Computed values

We ran LAK on AuSn [P21/m] (remark: doubtful: it includes the strain energy of another functional's geometry) and found that its energy relative to the P63/mmc structure is 20.39 meV/atom.